Simulation summary

When a sheet of Ga2SeS is calculated with DFT (PBE), the calculated band gap is 2.1 eV.

When a perovskite LuLaO₃(100) slab (5.9 Å thick film) is calculated with DFT (PBE) (remark: doubtful: it includes the strain energy of another functional's geometry), the surface energy is 1.0 J/m².

We ran DFT (PBE) on spinel MgRh2O4 (Fd-3m) and found that its calculated band gap is 1.1 eV.

We ran r2SCAN0 on Ge substituting for As (site 2 of 5) in Al6As5Sb (P3m1) (20% Ge) (remark: doubtful) and found that its net spin moment of the cell is 0.250 μB and its largest spin moment on one atom is 0.105 μB.